First-principles data

cubic Ga2 Ir1 Ru1 (space group Fm-3m, #225), 99Ru Mössbauer effect by r2SCAN -> isomer shift (IS) at the Ru site relative to Ru metal -0.67 mm/s, eQV_zz(Ru) 0.00 mm/s
orthorhombic Pt1 Rh1 Ru1 (space group Imm2, #44), 99Ru Mössbauer effect by r2SCAN -> isomer shift (IS) at the Ru site relative to Ru metal -0.20 mm/s, eQV_zz(Ru) -0.09 mm/s, Vzz at the Ru nucleus -1.21 ×10²¹ V/m², ηQ(Ru) 0.33
La4RuAg (space group F-43m), 99Ru Mössbauer spectrum by r2SCAN -> isomer shift (IS) at the Ru site relative to Ru metal 0.20 mm/s, eQV_zz(Ru) 0.43 mm/s, Vzz at the Ru nucleus 5.60 ×10²¹ V/m², ηQ(Ru) 0.00
tetragonal Al1 Mn1 Ru2 (space group P4/mmm, #123), 99Ru Mössbauer effect by r2SCAN -> isomer shift (IS) at the Ru site relative to Ru metal -0.22 mm/s
ScRuZn (space group Imma), 99Ru Mössbauer spectrum by r2SCAN -> isomer shift (IS) at the Ru site relative to Ru metal -0.08 mm/s, eQV_zz(Ru) -0.50 mm/s, Vzz at the Ru nucleus -6.49 ×10²¹ V/m², ηQ(Ru) 0.10
Y4RuRh2 (space group I4/mmm), 99Ru Mössbauer spectrum by r2SCAN -> isomer shift (IS) at the Ru site relative to Ru metal -0.03 mm/s, eQV_zz(Ru) 0.38 mm/s, Vzz at the Ru nucleus 4.92 ×10²¹ V/m², ηQ(Ru) 0.00
AgRu3O12 (space group R3c), 99Ru Mössbauer spectrum by r2SCAN -> isomer shift (IS) at the Ru site relative to Ru metal 0.91 mm/s, eQV_zz(Ru) 0.46 mm/s, Vzz at the Ru nucleus 5.98 ×10²¹ V/m², ηQ(Ru) 0.83
tetragonal Cr4 Ir3 Ru1 (space group I4/mmm, #139), 99Ru Mössbauer effect by r2SCAN -> isomer shift (IS) at the Ru site relative to Ru metal 0.01 mm/s, eQV_zz(Ru) 0.14 mm/s, Vzz at the Ru nucleus 1.80 ×10²¹ V/m², ηQ(Ru) 0.00
tetragonal Ru4 Si2 Y1 (space group P4_2/mnm, #136), 99Ru Mössbauer effect by r2SCAN -> isomer shift (IS) at the Ru site relative to Ru metal -0.14 mm/s, eQV_zz(Ru) 0.24 mm/s, Vzz at the Ru nucleus 3.14 ×10²¹ V/m², ηQ(Ru) 0.48
cubic Ir1 Nb1 Ru1 Zn1 (space group F-43m, #216), 99Ru Mössbauer effect by r2SCAN -> isomer shift (IS) at the Ru site relative to Ru metal -0.38 mm/s, eQV_zz(Ru) 0.00 mm/s
orthorhombic In1 Mg2 Ru2 (space group Cmmm, #65), 99Ru Mössbauer effect by r2SCAN -> isomer shift (IS) at the Ru site relative to Ru metal -0.18 mm/s, eQV_zz(Ru) 0.27 mm/s, Vzz at the Ru nucleus 3.43 ×10²¹ V/m², ηQ(Ru) 0.81
orthorhombic ruthenium(IV) oxide (space group Pbcn, #60), 99Ru Mössbauer effect by r2SCAN -> isomer shift (IS) at the Ru site relative to Ru metal -0.29 mm/s, eQV_zz(Ru) -0.47 mm/s, Vzz at the Ru nucleus -6.03 ×10²¹ V/m², ηQ(Ru) 0.42
tetragonal B1 Ir2 Ru1 Y1 (space group P4/mmm, #123), 99Ru Mössbauer effect by r2SCAN -> isomer shift (IS) at the Ru site relative to Ru metal -0.43 mm/s, eQV_zz(Ru) -0.29 mm/s, Vzz at the Ru nucleus -3.71 ×10²¹ V/m², ηQ(Ru) 0.00
C14H13BN6ORuS (space group P-1), 99Ru Mössbauer spectrum by r2SCAN+rVV10 -> isomer shift (IS) at the Ru site relative to Ru metal -0.21 mm/s, eQV_zz(Ru) 0.73 mm/s, Vzz at the Ru nucleus 9.46 ×10²¹ V/m², ηQ(Ru) 0.41
Nb2Ni2Ru (space group P4/mbm), 99Ru Mössbauer spectrum by r2SCAN -> isomer shift (IS) at the Ru site relative to Ru metal -0.11 mm/s, eQV_zz(Ru) 0.38 mm/s, Vzz at the Ru nucleus 4.96 ×10²¹ V/m², ηQ(Ru) 0.00
trigonal Cs3 K1 O8 Ru2 (space group P-3m1, #164), 99Ru Mössbauer effect by r2SCAN -> isomer shift (IS) at the Ru site relative to Ru metal 0.45 mm/s, eQV_zz(Ru) 0.09 mm/s, Vzz at the Ru nucleus 1.22 ×10²¹ V/m², ηQ(Ru) 0.02